Computed values

- bare W(110), surface W atom (bonded to 10 W, and to N and C of the adsorbate; 0.1 Å above the adsorbate-free surface's top heavy atom) beside intact adsorbed 1,2,4-triazole, coverage 0.88 per nm²: PBEsol ΔSCF on r2SCAN+rVV10 geometries (remark: its lab check passed, but had no case like this) W 4f7/2 core-level binding energy relative to E$_F$ (calibrated against one experimental peak) 31.47 eV, tungsten 4f7/2 core-electron binding energy shift (ΔCEBE) from the same level in the substrate 0.08 eV